Computed values

crystal, system, theory, remark, isotropic component of the ⁶⁹Ga hyperfine coupling tensor [MHz], principal ⁶⁹Ga hyperfine coupling constant of smallest magnitude [MHz], ⁶⁹Ga hyperfine coupling Ayy (intermediate-magnitude principal value) [MHz], principal ⁶⁹Ga HFCC (largest in magnitude) [MHz]
amorphous-phase Ga₂O₃, "Ga atom (neighbours O at 1.79, 1.86, 1.90 and 1.91 Å; nearest metal Ga at 3.10 Å; 6.5 Å from the defect) at an O vacancy holding one H (charge 0; as H on metal; the missing O was bonded to 3 Ga; nearest metals Ga at 1.5 Å, Ga at 2.0 Å, Ga at 3.0 Å, Ga at 3.2 Å and Ga at 3.3 Å)", DFT (r2SCAN), not checked against measurements; a learned potential made the glass; this method's Ga and In couplings were 30 to 70% too small in two measured radicals; the isotropic part lacks core polarization; this form is never the stable one in HSE06, 201, 194, 195, 214
amorphous Ga-Zn oxide (Ga:Zn = 2:1), "Ga atom (neighbours O at 1.92, 1.92, 1.94 and 2.04 Å; H at 1.67 Å; nearest metal Ga at 2.72 Å; 1.67 Å from the defect) at an O vacancy holding one H (charge 0; as H on metal; the missing O was bonded to 2 Ga and 2 Zn; nearest metals Ga at 1.8 Å, Ga at 2.0 Å, Zn at 2.1 Å, Zn at 2.7 Å and Zn at 2.8 Å)", DFT (r2SCAN), not checked against measurements; a learned potential made the glass; this method's Ga and In couplings were 30 to 70% too small in two measured radicals; the isotropic part lacks core polarization; this form is never the stable one in HSE06, -92.0, -73.0, -100, -104
amorphous In-Ga-Zn oxide (In:Ga:Zn = 1:4:1), "Ga atom (neighbours O at 1.87, 1.89, 1.98 and 2.30 Å; nearest metal Ga at 3.13 Å; 1.72 Å from the defect) with the most spin in its sphere at an O vacancy (charge +1; the missing O was bonded to 2 Ga and 1 Zn; nearest metals Ga at 1.7 Å, Ga at 2.5 Å, Zn at 2.6 Å, Ga at 2.9 Å and Ga at 3.5 Å)", LAK on r2SCAN geometries, not checked against measurements; a learned potential made the glass; it may ionize in a larger cell; the isotropic part lacks core polarization; this form is never the stable one in HSE06, 3486, 3418, 3421, 3618
amorphous In-Ga-Zn oxide (In:Ga:Zn = 1:1:2), "Ga atom (neighbours O at 1.83, 1.85, 1.88 and 1.91 Å; nearest metal Zn at 3.17 Å; 4.55 Å from the defect) at an O vacancy holding one H (charge 0; as H on metal; the missing O was bonded to 2 Ga and 1 Zn; nearest metals Ga at 1.5 Å, Zn at 2.0 Å, In at 3.0 Å, Zn at 3.2 Å and Zn at 3.3 Å)", LAK on r2SCAN geometries, not checked against measurements; a learned potential made the glass; the isotropic part lacks core polarization; this form is never the stable one in HSE06, 118, 113, 113, 126
"indium gallium oxide (amorphous, 1 In per 1 Ga)", "Ga atom (neighbours O at 1.87, 1.88, 1.88, 1.93 and 2.11 Å; nearest metal Ga at 3.12 Å; 5.09 Å from the defect) at an O vacancy with one H 3.4 Å away (charge 0; as H on metal; the missing O was bonded to 3 In and 1 Ga; the metals nearest to the vacant site are In at 1.6 Å, Ga at 2.2 Å, In at 2.3 Å, In at 3.3 Å and Ga at 3.6 Å)", HSE06 on r2SCAN geometries, not checked against measurements; a learned potential made the glass; this method's Ga and In couplings were 30 to 70% too small in two measured radicals; the isotropic part lacks core polarization; this form is never the stable one in HSE06, 25.2, 23.3, 23.6, 28.7
"gallium zinc oxide (amorphous, 5 Ga per 1 Zn)", "Ga atom (neighbours O at 1.85, 1.89, 1.92, 1.93 and 2.14 Å; nearest metal Ga at 2.90 Å; 6.91 Å from the defect) at an O vacancy holding one H (charge 0; as H on metal; the missing O was bonded to 2 Ga and 1 Zn; nearest metals Ga at 1.6 Å, Zn at 2.1 Å, Ga at 2.8 Å, Ga at 3.1 Å and Ga at 3.2 Å)", DFT (r2SCAN), not checked against measurements; a learned potential made the glass; this method's Ga and In couplings were 30 to 70% too small in two measured radicals; the isotropic part lacks core polarization; this form is never the stable one in HSE06, 109, 106, 107, 115